DFT results

ordered Mg0.5Cd0.5Cl2 in R-3m (temperature: 300) was studied in r²SCAN+rVV10, where its lattice thermal conductivity along the most conductive direction at room temperature (BTE, r2SCAN) equals 4.94 W m-1 K-1, its average LTC at room temperature excluding isotope scattering, from r2SCAN Boltzmann transport calculations equals 3.55 W m-1 K-1, its 4-phonon to total scattering rate ratio for heat-carrying modes (phonon BTE, r2SCAN, 300 K) equals 10.0 %, its Λ at κ_cum/κL = 0.5 (r2SCAN phonon BTE, 300 K) equals 11.0 nm, its a-axis lattice thermal conductivity at room temperature (r2SCAN, phonon BTE) equals 4.94 W m-1 K-1 and its BTE-calculated b-direction phonon thermal conductivity κph at room temperature in r2SCAN equals 4.94 W m-1 K-1.

Within r²SCAN+D4, 2H-MoTe2 is found to have a lattice thermal conductivity along the most conductive direction at room temperature (BTE, r2SCAN) of 26.61 W m-1 K-1.

Within r²SCAN, Li2HfTiRhIrGeSi in R3m (temperature: 300) is found to have a lattice thermal conductivity along the most conductive direction at room temperature (BTE, r2SCAN) of 11.07 W m-1 K-1, an average LTC at room temperature excluding isotope scattering, from r2SCAN Boltzmann transport calculations of 10.06 W m-1 K-1, a 4-phonon to total scattering rate ratio for heat-carrying modes (phonon BTE, r2SCAN, 300 K) of 3.7 %, a Λ at κ_cum/κL = 0.5 (r2SCAN phonon BTE, 300 K) of 45.7 nm, an a-axis lattice thermal conductivity at room temperature (r2SCAN, phonon BTE) of 11.07 W m-1 K-1 and a BTE-calculated b-direction phonon thermal conductivity κph at room temperature in r2SCAN of 11.07 W m-1 K-1.

LuTe2 in C2/m (temperature: 300) was studied in r²SCAN, where its lattice thermal conductivity along the most conductive direction at room temperature (BTE, r2SCAN) equals 4.49 W m-1 K-1, its average LTC at room temperature excluding isotope scattering, from r2SCAN Boltzmann transport calculations equals 3.51 W m-1 K-1, its 4-phonon to total scattering rate ratio for heat-carrying modes (phonon BTE, r2SCAN, 300 K) equals 9.9 %, its Λ at κ_cum/κL = 0.5 (r2SCAN phonon BTE, 300 K) equals 31.0 nm, its a-axis lattice thermal conductivity at room temperature (r2SCAN, phonon BTE) equals 1.54 W m-1 K-1 and its BTE-calculated b-direction phonon thermal conductivity κph at room temperature in r2SCAN equals 4.42 W m-1 K-1.

TmCuZnS3 in P-1 was studied in r²SCAN+rVV10, where its lattice thermal conductivity along the most conductive direction at room temperature (BTE, r2SCAN) equals 1.65 W m-1 K-1.

GaAl2P3 in R3m (temperature: 300, grain: 20) was studied in r²SCAN+rVV10, where its lattice thermal conductivity along the most conductive direction at room temperature (BTE, r2SCAN) equals 60.34 W m-1 K-1, its average LTC at room temperature excluding isotope scattering, from r2SCAN Boltzmann transport calculations equals 53.94 W m-1 K-1, its 4-phonon to total scattering rate ratio for heat-carrying modes (phonon BTE, r2SCAN, 300 K) equals 6.7 %, its Λ at κ_cum/κL = 0.5 (r2SCAN phonon BTE, 300 K) equals 284.4 nm, its a-axis lattice thermal conductivity at room temperature (r2SCAN, phonon BTE) equals 60.34 W m-1 K-1 and its BTE-calculated b-direction phonon thermal conductivity κph at room temperature in r2SCAN equals 60.34 W m-1 K-1.

Na5SrNbP4 in Cmc2_1 (temperature: 300) was studied in r²SCAN, where its lattice thermal conductivity along the most conductive direction at room temperature (BTE, r2SCAN) equals 1.55 W m-1 K-1, its average LTC at room temperature excluding isotope scattering, from r2SCAN Boltzmann transport calculations equals 1.34 W m-1 K-1, its 4-phonon to total scattering rate ratio for heat-carrying modes (phonon BTE, r2SCAN, 300 K) equals 6.7 %, its Λ at κ_cum/κL = 0.5 (r2SCAN phonon BTE, 300 K) equals 25.4 nm, its a-axis lattice thermal conductivity at room temperature (r2SCAN, phonon BTE) equals 1.11 W m-1 K-1 and its BTE-calculated b-direction phonon thermal conductivity κph at room temperature in r2SCAN equals 1.36 W m-1 K-1.

Within r²SCAN, CuScTe2 in P3m1 (temperature: 300) is found to have a lattice thermal conductivity along the most conductive direction at room temperature (BTE, r2SCAN) of 3.96 W m-1 K-1, an average LTC at room temperature excluding isotope scattering, from r2SCAN Boltzmann transport calculations of 3.69 W m-1 K-1, a 4-phonon to total scattering rate ratio for heat-carrying modes (phonon BTE, r2SCAN, 300 K) of 14.7 %, a Λ at κ_cum/κL = 0.5 (r2SCAN phonon BTE, 300 K) of 48.9 nm, an a-axis lattice thermal conductivity at room temperature (r2SCAN, phonon BTE) of 3.96 W m-1 K-1 and a BTE-calculated b-direction phonon thermal conductivity κph at room temperature in r2SCAN of 3.96 W m-1 K-1.

Within r²SCAN, BeGaNS in R3m (temperature: 300, grain: 20) is found to have a lattice thermal conductivity along the most conductive direction at room temperature (BTE, r2SCAN) of 90.48 W m-1 K-1, an average LTC at room temperature excluding isotope scattering, from r2SCAN Boltzmann transport calculations of 79.40 W m-1 K-1, a 4-phonon to total scattering rate ratio for heat-carrying modes (phonon BTE, r2SCAN, 300 K) of 4.1 %, a Λ at κ_cum/κL = 0.5 (r2SCAN phonon BTE, 300 K) of 122.6 nm, an a-axis lattice thermal conductivity at room temperature (r2SCAN, phonon BTE) of 90.48 W m-1 K-1 and a BTE-calculated b-direction phonon thermal conductivity κph at room temperature in r2SCAN of 90.48 W m-1 K-1.

Within r²SCAN, PtSe in P4_2/mmc is found to have a lattice thermal conductivity along the most conductive direction at room temperature (BTE, r2SCAN) of 39.62 W m-1 K-1.

CsTlTi4V6O24 in R-3 (temperature: 300) was studied in r²SCAN, where its lattice thermal conductivity along the most conductive direction at room temperature (BTE, r2SCAN) equals 1.30 W m-1 K-1, its average LTC at room temperature excluding isotope scattering, from r2SCAN Boltzmann transport calculations equals 1.26 W m-1 K-1, its 4-phonon to total scattering rate ratio for heat-carrying modes (phonon BTE, r2SCAN, 300 K) equals 23.9 %, its Λ at κ_cum/κL = 0.5 (r2SCAN phonon BTE, 300 K) equals 0.9 nm, its a-axis lattice thermal conductivity at room temperature (r2SCAN, phonon BTE) equals 1.23 W m-1 K-1 and its BTE-calculated b-direction phonon thermal conductivity κph at room temperature in r2SCAN equals 1.23 W m-1 K-1.

Cs3AlO3 in P2_1/c (temperature: 300) was studied in r²SCAN, where its lattice thermal conductivity along the most conductive direction at room temperature (BTE, r2SCAN) equals 0.64 W m-1 K-1, its average LTC at room temperature excluding isotope scattering, from r2SCAN Boltzmann transport calculations equals 0.51 W m-1 K-1, its 4-phonon to total scattering rate ratio for heat-carrying modes (phonon BTE, r2SCAN, 300 K) equals 18.1 %, its Λ at κ_cum/κL = 0.5 (r2SCAN phonon BTE, 300 K) equals 3.8 nm, its a-axis lattice thermal conductivity at room temperature (r2SCAN, phonon BTE) equals 0.58 W m-1 K-1 and its BTE-calculated b-direction phonon thermal conductivity κph at room temperature in r2SCAN equals 0.41 W m-1 K-1.

Ba4HfAs4 in P-43n (temperature: 300) was studied in r²SCAN, where its lattice thermal conductivity along the most conductive direction at room temperature (BTE, r2SCAN) equals 0.93 W m-1 K-1, its average LTC at room temperature excluding isotope scattering, from r2SCAN Boltzmann transport calculations equals 0.93 W m-1 K-1, its 4-phonon to total scattering rate ratio for heat-carrying modes (phonon BTE, r2SCAN, 300 K) equals 3.6 %, its Λ at κ_cum/κL = 0.5 (r2SCAN phonon BTE, 300 K) equals 71.0 nm, its a-axis lattice thermal conductivity at room temperature (r2SCAN, phonon BTE) equals 0.93 W m-1 K-1 and its BTE-calculated b-direction phonon thermal conductivity κph at room temperature in r2SCAN equals 0.93 W m-1 K-1.

RbAlSi7P2 in P21/m (temperature: 300) was studied in r²SCAN, where its lattice thermal conductivity along the most conductive direction at room temperature (BTE, r2SCAN) equals 17.26 W m-1 K-1, its average LTC at room temperature excluding isotope scattering, from r2SCAN Boltzmann transport calculations equals 11.76 W m-1 K-1, its 4-phonon to total scattering rate ratio for heat-carrying modes (phonon BTE, r2SCAN, 300 K) equals 6.7 %, its Λ at κ_cum/κL = 0.5 (r2SCAN phonon BTE, 300 K) equals 26.1 nm, its a-axis lattice thermal conductivity at room temperature (r2SCAN, phonon BTE) equals 14.45 W m-1 K-1 and its BTE-calculated b-direction phonon thermal conductivity κph at room temperature in r2SCAN equals 17.26 W m-1 K-1.

Within r²SCAN+rVV10, AgInS2 in P-4m2 (temperature: 300) is found to have a lattice thermal conductivity along the most conductive direction at room temperature (BTE, r2SCAN) of 1.39 W m-1 K-1, an average LTC at room temperature excluding isotope scattering, from r2SCAN Boltzmann transport calculations of 1.14 W m-1 K-1, a 4-phonon to total scattering rate ratio for heat-carrying modes (phonon BTE, r2SCAN, 300 K) of 43.2 %, a Λ at κ_cum/κL = 0.5 (r2SCAN phonon BTE, 300 K) of 5.6 nm, an a-axis lattice thermal conductivity at room temperature (r2SCAN, phonon BTE) of 1.39 W m-1 K-1 and a BTE-calculated b-direction phonon thermal conductivity κph at room temperature in r2SCAN of 1.39 W m-1 K-1.

Within r²SCAN+rVV10, CsCu2VTe4 in C2 (temperature: 300) is found to have a lattice thermal conductivity along the most conductive direction at room temperature (BTE, r2SCAN) of 1.01 W m-1 K-1, an average LTC at room temperature excluding isotope scattering, from r2SCAN Boltzmann transport calculations of 0.68 W m-1 K-1, a 4-phonon to total scattering rate ratio for heat-carrying modes (phonon BTE, r2SCAN, 300 K) of 14.7 %, a Λ at κ_cum/κL = 0.5 (r2SCAN phonon BTE, 300 K) of 13.4 nm, an a-axis lattice thermal conductivity at room temperature (r2SCAN, phonon BTE) of 0.39 W m-1 K-1 and a BTE-calculated b-direction phonon thermal conductivity κph at room temperature in r2SCAN of 1.01 W m-1 K-1.